First-principles data

According to PBEsol ΔSCF on HSE06 geometries, an O atom (bonded to 2 Si at 1.63 to 1.64 Å with an angle of 139°; 2.6 Å from the defect's centre; 1.4 Å into the amorphous Si4O5N2 from the interface) at an O vacancy (charge 0; 1.3 Å into the amorphous Si4O5N2 from the interface) in a stack of Si4O5N2/Si(001) interface (remark: atoms' shifts narrowly missed their lab check; one small model of the interface) has an O 1s core-level shift with respect to the mean binding energy in the interior of a-Si4O5N2 without the defect of -0.98 eV, an initial-state contribution to the O 1s core-level shift relative to the mean line position inside defect-free amorphous Si4O5N2 of -0.41 eV and a screening contribution to the O 1s binding-energy shift with respect to the average inside the a-Si4O5N2 without the defect of -0.57 eV.

According to harmonic transition-state theory on optB88-vdW//rev-vdW-DF2, the reaction Ti(N(CH3)2)2(C2H4)Cl* → Ti(N(CH3)2)2Cl* + C2H4* on Al-terminated γ-TiAl(110) (remark: the same calculation in rev-vdW-DF2 missed its lab check on barriers; the program warned about an electronic state) has a log10(k_f/s⁻¹) at 200 °C of 7.7, a log10(k_f/s⁻¹) at 300 °C of 8.8, a log10(k_f/s⁻¹) at 400 °C of 9.6 and a log10 of the backward rate constant in site⁻¹ s⁻¹ at 300 °C and unit coverages of 8.3.